tetragonal Mn₄FeRh₅ (space group P4/mmm) / DFT (r2SCAN) (remark: metallic, and in good metals electrons carry most of the heat) / bulk/shear modulus ratio 2.06 / v_l 5.74 km/s / v_t 3.12 km/s / Debye sound velocity v_D 3.48 km/s / Debye temp. 432 K / minimal lattice thermal conductivity (k_min) 1.2 W/(m·K)
rhombohedral MnInGaS₄ (space group R3m) / r2SCAN+rVV10 (remark: metallic, and in good metals electrons carry most of the heat) / bulk/shear modulus ratio 2.31 / v_l 4.33 km/s / v_t 2.27 km/s / Debye sound velocity v_D 2.54 km/s / Debye temp. 271 K / minimal lattice thermal conductivity (k_min) 0.64 W/(m·K)
monoclinic Bi₂ScCrO₆ (space group P2₁/c) / r2SCAN+U / bulk/shear modulus ratio 2.22 / v_l 5.88 km/s / v_t 3.12 km/s / Debye sound velocity v_D 3.48 km/s / Debye temp. 449 K / minimal lattice thermal conductivity (k_min) 1.3 W/(m·K)
monoclinic Zr₂TaSe₆ (space group C2/m) / r2SCAN+rVV10 (remark: metallic, and in good metals electrons carry most of the heat) / bulk/shear modulus ratio 1.87 / v_l 3.17 km/s / v_t 1.77 km/s / Debye sound velocity v_D 1.97 km/s / Debye temp. 201 K / minimal lattice thermal conductivity (k_min) 0.44 W/(m·K)
monoclinic Sr₃CaLa₂Te₆ (space group C2/m) / r2SCAN+rVV10 (remark: metallic, and in good metals electrons carry most of the heat) / bulk/shear modulus ratio 1.73 / v_l 3.84 km/s / v_t 2.20 km/s / Debye sound velocity v_D 2.44 km/s / Debye temp. 222 K / minimal lattice thermal conductivity (k_min) 0.43 W/(m·K)
orthorhombic Sr₂RhIr (space group Amm2) / DFT (r2SCAN) (remark: metallic, and in good metals electrons carry most of the heat) / bulk/shear modulus ratio 2.38 / v_l 3.56 km/s / v_t 1.85 km/s / Debye sound velocity v_D 2.07 km/s / Debye temp. 203 K / minimal lattice thermal conductivity (k_min) 0.44 W/(m·K)
rhombohedral Ru₄Al₃Si (space group R-3m) / DFT (r2SCAN) (remark: metallic, and in good metals electrons carry most of the heat) / bulk/shear modulus ratio 1.90 / v_l 7.02 km/s / v_t 3.90 km/s / Debye sound velocity v_D 4.35 km/s / Debye temp. 551 K / minimal lattice thermal conductivity (k_min) 1.5 W/(m·K)
triclinic C₁₄H₆Cl₂CuN₂O₈ (space group P-1) / r2SCAN+rVV10 / bulk/shear modulus ratio 2.90 / v_l 3.35 km/s / v_t 1.63 km/s / Debye sound velocity v_D 1.83 km/s / Debye temp. 238 K / minimal lattice thermal conductivity (k_min) 0.70 W/(m·K)
orthorhombic RbPdAlF₆ (space group Pnma) / DFT (r2SCAN) / bulk/shear modulus ratio 1.45 / v_l 4.33 km/s / v_t 2.60 km/s / Debye sound velocity v_D 2.87 km/s / Debye temp. 351 K / minimal lattice thermal conductivity (k_min) 0.89 W/(m·K)
rhombohedral BiAs₃ (space group R-3m) / r2SCAN+rVV10 (remark: metallic, and in good metals electrons carry most of the heat) / bulk/shear modulus ratio 2.39 / v_l 3.05 km/s / v_t 1.58 km/s / Debye sound velocity v_D 1.77 km/s / Debye temp. 177 K / minimal lattice thermal conductivity (k_min) 0.39 W/(m·K)
triclinic AgSbP₂S₆ (space group P-1) / r2SCAN+rVV10 / bulk/shear modulus ratio 1.50 / v_l 3.37 km/s / v_t 2.01 km/s / Debye sound velocity v_D 2.22 km/s / Debye temp. 235 K / minimal lattice thermal conductivity (k_min) 0.52 W/(m·K)
monoclinic Y₆SbP₃S₂ (space group C2/m) / DFT (r2SCAN) (remark: metallic, and in good metals electrons carry most of the heat) / bulk/shear modulus ratio 1.48 / v_l 5.82 km/s / v_t 3.47 km/s / Debye sound velocity v_D 3.84 km/s / Debye temp. 399 K / minimal lattice thermal conductivity (k_min) 0.86 W/(m·K)
V10Ge7 (space group P-31m) / DFT (r2SCAN) (remark: metallic, and in good metals electrons carry most of the heat) / bulk/shear modulus ratio 1.22 / v_l 6.08 km/s / v_t 3.81 km/s / Debye sound velocity v_D 4.19 km/s / Debye temp. 517 K / minimal lattice thermal conductivity (k_min) 1.3 W/(m·K)
monoclinic MgBi₂ (space group C2/m) / r2SCAN+rVV10 (remark: metallic, and in good metals electrons carry most of the heat) / bulk/shear modulus ratio 3.20 / v_l 2.45 km/s / v_t 1.15 km/s / Debye sound velocity v_D 1.29 km/s / Debye temp. 125 K / minimal lattice thermal conductivity (k_min) 0.28 W/(m·K)
monoclinic SrBiO₃ (space group C2/m) / DFT (r2SCAN) / bulk/shear modulus ratio 2.46 / v_l 5.06 km/s / v_t 2.60 km/s / Debye sound velocity v_D 2.91 km/s / Debye temp. 346 K / minimal lattice thermal conductivity (k_min) 0.91 W/(m·K)
monoclinic RbH₂PO₄ (space group P2₁/c) / DFT (r2SCAN) / bulk/shear modulus ratio 2.43 / v_l 3.79 km/s / v_t 1.95 km/s / Debye sound velocity v_D 2.18 km/s / Debye temp. 274 K / minimal lattice thermal conductivity (k_min) 0.76 W/(m·K)